{"formula": "Cu2MgCl6", "sg": "C2/m", "xc": "r²SCAN+rVV10", "remark": "doubtful: the gap is so narrow that the bands may be inverted", "reciprocal of the direction-averaged inverse hole effective mass [m_e]": 1.802}